crystal  symmetry  system  functional  remark  result
the gas-phase reaction SiH3N(CH3)2 → HN(CH3)2 + SiH2  -  -  CCSD(T)//PBE0-D3(BJ)  not checked against measurements  Δ_rH(298 K) 271.5 kJ/mol
amorphous In-Ga-Zn oxide (In:Ga:Zn = 1:1:4)  -  O atom (bonded to 1 Ga and 2 Zn; to 1 In, 1 Ga and 2 Zn without the defect; 2.67 Å from the defect) at an O vacancy (charge +2; the missing O was bonded to 1 In, 1 Ga and 1 Zn; nearest metals In at 2.2 Å, Zn at 2.3 Å, Ga at 2.8 Å, Zn at 3.1 Å and Zn at 3.4 Å)  r2SCAN meta-GGA  such values missed their lab check; a learned potential made the glass  ¹⁷O C_Q 4.45 MHz; electric field gradient asymmetry parameter 0.49
gaseous TaH  -  name: tantalum monohydride  binary-encounter-Bethe (BEB) theory on Hartree-Fock orbitals with an ωB97M-V threshold  not checked against measurements; its ionization threshold is unsure; Hartree-Fock's electronic state may differ from DFT's; a ground state's spin is unsure  σ_max (total electron-impact ionization) 6.77 Å²; incident electron energy at maximum ionization cross section 48 eV
hydroxyl-covered monoclinic HfO2(-111) with OH densities of 2.3 nm⁻² (terminal) and 2.3 nm⁻² (bridging)  -  surface O atom (bonded to O and 3 Hf; 1.3 Å below the adsorbate-free surface's top heavy atom) beside reacted XeF2 (split into Xe (on Hf) and 2 × F (on Hf)), surface coverage 0.76 nm⁻²  r2SCAN ΔSCF on r2SCAN+rVV10 geometries  its lab check passed, but had no case like this; other products may be lower; less sure, as electrons probably drifted into a level that the hole pulls down  oxygen 1s ionisation energy referred to the adsorbate-free surface's vacuum level after calibration against a single measured line 538.08 eV; O 1s chemical shift referenced to the substrate's own O 1s line 2.88 eV; final-state term of ΔE_B(O 1s) relative to the substrate peak 0.43 eV
gas-phase reaction Ti(tBu)Cl3 → TiHCl3 + Me2C=CH2  -  -  PBE0-D3(BJ)  not checked against measurements  ΔH_rxn at 298 K 145.4 kJ/mol; ΔS_rxn at 298 K and 1 bar 170 J/(mol K)
stack of monoclinic HfO2(010) between TiN(001) electrodes  -  interface #1  LAK  one small model of the interface; the same calculation in HSE06 failed its lab check on electron barriers  Φ_B,p at the metal/oxide interface 3.98 eV
B1-phase Ga0.75Sc0.25N with In occupying 8.33% of cation sites  -  cell and ions relaxed to zero stress, single Ga32Sc12In4N48 SQS cell  DFT-LDA  not checked against measurements  lattice parameter a 4.293 Å
pristine CoSi2(111) terminated by a complete Si–Co–Si triple layer  -  reacted Sn(NMe2)4 (split into C6H18N3Sn (on Co and Si) and C2H6N (on Si)), surface coverage 0.91 nm⁻²  r2SCAN on r2SCAN+rVV10 geometries  other products may be lower  WF after adsorption 3.35 eV
free-standing TiO2(001) thin film (rutile, P42/mnm, 10 cation layers)  -  bare slab subjected to a biaxial strain of +2%  one-shot HSE06 on r2SCAN+rVV10 orbitals and geometries  not checked against measurements; these methods wrongly put other TiO2 phases below rutile  energy relative to the bulk rutile (P42/mnm) phase without strain 380.6 meV per cation; energy of the equally strained crystal that it was cut from relative to the bulk rutile (P42/mnm) phase without strain 31.1 meV per cation
gas-phase oxidative addition of SiH4 to Ir(acac)(CO)2 to give IrH(SiH3)(acac)(CO)2  -  acac: acetylacetonate  PBE0-D3(BJ)//ωB97X-D3(BJ)  the same calculation in ωB97M-V missed its lab check on transition metals' reaction enthalpies  Δ_rH(298 K) -29.6 kJ/mol
amorphous In-Ga-Zn-O (In:Ga:Zn = 1:3:6)  -  Zn atom (neighbours O at 1.85, 1.88 and 1.93 Å; nearest metal Zn at 2.81 Å; 2.71 Å from the defect) at interstitial H (charge +1; as a hydroxyl; nearest metals Ga at 2.4 Å, Zn at 2.6 Å, Zn at 2.7 Å, Zn at 2.8 Å and Ga at 3.2 Å)  LAK on r2SCAN geometries  such values missed their lab check; a learned potential made the glass  QCC C_Q for Zn-67 56.0 MHz; electric field gradient asymmetry parameter 0.27
an isolated pair of neutral Rb and Tl atoms  -  lowest electronic state found  scalar-relativistic r2SCAN  -  highest occupied orbital eigenvalue ε_H at 0.35 Å -4.90 eV; highest occupied orbital eigenvalue ε_H at 0.4 Å -3.33 eV; highest occupied orbital eigenvalue ε_H at 0.45 Å -2.47 eV; highest occupied orbital eigenvalue ε_H at 0.5 Å -3.21 eV; highest occupied orbital eigenvalue ε_H at 0.6 Å -2.98 eV; highest occupied orbital eigenvalue ε_H at 0.7 Å -3.08 eV
F in place of one Nb atom 2.2 Å below the Nb(110) surface  -  F relaxes off the site  RPBE on rescaled rev-vdW-DF2 geometries  the same calculation in rev-vdW-DF2 missed its lab check on pure metals  E_sub (F from HF(g) − ½H2(g), Nb to Nb(s)) 2.37 eV; energy of the impurity at this site relative to the same kind of site 4.6 Å deep (negative means more stable here) 0.20 eV
a-InGaZnO4 (cooling rate 3 K/ps)  -  Zn atom (bonded to 4 O; 2.92 Å from the defect) at interstitial H (charge -1; as a hydroxyl; nearest metals Ga at 2.4 Å, Zn at 2.5 Å, Zn at 2.9 Å, Zn at 2.9 Å and Ga at 3.1 Å)  LAK on r2SCAN geometries  such values missed their lab check; a learned potential made the glass; metals trap two of the electrons, and in HSE06 such forms are almost never as stable as charge +1  QCC C_Q for Zn-67 -10.6 MHz
added K atom in a-SiCN:H (H content 39 at.%)  -  charge q = +1, average of all cells  RPA on r2SCAN's orbitals  not checked against measurements; the glass is a bond-switching model; from 1 of 4 cells  r2SCAN-referenced change in the barrier to diffuse 10 Å away from the lowest site 0.06 eV
diamond cubic Si  Fd-3m  Sn on Si's site next to interstitial Fe, charge +1, spin 3/2, about C2v symmetry, nucleus: Si with 4 Si at 2.35 to 2.39 Å and 1 Fe at 2.79 Å, 2.79 Å from the atom with the most spin  r2SCAN on HSE06 geometries  -  net unpaired spin inside the atomic Voronoi polyhedron -0.021 electrons